r²SCAN+rVV10 predicts that a full inhibitor layer of aniline (bound by aniline → C6H6N* + ½ H2) on bare Mo(110) surface (1.54 nm² supercell, coverage of 2.6 molecules/nm²) has an average N-Mo distance in the surface bonds of 2.29 angstrom, an average C-Mo distance in the surface bonds of 2.43 angstrom, an average total Bader charge of the largest chemisorbed fragment of a molecule of -1.66 e and a difference in cell dipole moment, inhibited minus uninhibited surface (positive if its positive end points outward) of 1.37 e Å.